Computed values

At the rev-vdW-DF2 level, SiH2Cl on Si-terminated tetragonal WSi2(112) with 12.1 preadsorbed F atoms per nm² (slab area 1.24 × 10⁻¹⁴ cm² per cell) (remark: the surface itself rearranges; the layer rearranges into a higher form than its reference, and a lower one may exist; the layer has a lower arrangement that the search missed; the search may have missed a lower arrangement of the layer; may include a further rebuilding of the surface) shows a minimum Si(ads)-Si(surf) bond distance of 2.38 Å, an adsorbate Si–H bond length of 1.49 Å and an adsorbate Si–Cl bond length of 2.09 Å.